BiSeI (space group Pnma) | r²SCAN+rVV10 | bulk over shear modulus: 2.12 | longitudinal sound speed: 2.20 km/s | transverse sound speed: 1.18 km/s | mean sound speed: 1.32 km/s | Debye temperature: 123 K | minimum lattice thermal conductivity: 0.25 W/(m K)
Ba<sub>5</sub>In<sub>5</sub>Si (space group P-6m2) | DFT-r2SCAN (remark: metallic, and in good metals electrons carry most of the heat) | bulk over shear modulus: 2.24 | longitudinal sound speed: 2.96 km/s | transverse sound speed: 1.57 km/s | mean sound speed: 1.75 km/s | Debye temperature: 159 K | minimum lattice thermal conductivity: 0.31 W/(m K)
Mg<sub>8</sub>Ni (space group I4/mmm) | DFT-r2SCAN (remark: metallic, and in good metals electrons carry most of the heat) | bulk over shear modulus: 2.18 | longitudinal sound speed: 5.50 km/s | transverse sound speed: 2.93 km/s | mean sound speed: 3.27 km/s | Debye temperature: 358 K | minimum lattice thermal conductivity: 0.85 W/(m K)
Y7Cu3 (space group P63mc) | DFT-r2SCAN (remark: metallic, and in good metals electrons carry most of the heat) | bulk over shear modulus: 2.82 | longitudinal sound speed: 3.92 km/s | transverse sound speed: 1.92 km/s | mean sound speed: 2.16 km/s | Debye temperature: 215 K | minimum lattice thermal conductivity: 0.48 W/(m K)
RhSi (space group P2<sub>1</sub>/c) | DFT-r2SCAN | bulk over shear modulus: 1.94 | longitudinal sound speed: 6.28 km/s | transverse sound speed: 3.47 km/s | mean sound speed: 3.87 km/s | Debye temperature: 487 K | minimum lattice thermal conductivity: 1.3 W/(m K)
C<sub>28</sub>H<sub>28</sub>CuN<sub>14</sub> (space group P-1) | r²SCAN+rVV10 | bulk over shear modulus: 2.48 | longitudinal sound speed: 3.99 km/s | transverse sound speed: 2.05 km/s | mean sound speed: 2.29 km/s | Debye temperature: 324 K | minimum lattice thermal conductivity: 1.0 W/(m K)
NpRu<sub>2</sub> (space group Fd-3m) | DFT-r2SCAN (remark: metallic, and in good metals electrons carry most of the heat) | bulk over shear modulus: 6.46 | longitudinal sound speed: 3.83 km/s | transverse sound speed: 1.37 km/s | mean sound speed: 1.56 km/s | Debye temperature: 178 K | minimum lattice thermal conductivity: 0.54 W/(m K)
C24H26Cl2CoN4O16 (space group P-1) | r²SCAN+rVV10 | bulk over shear modulus: 2.78 | longitudinal sound speed: 3.63 km/s | transverse sound speed: 1.79 km/s | mean sound speed: 2.01 km/s | Debye temperature: 283 K | minimum lattice thermal conductivity: 0.90 W/(m K)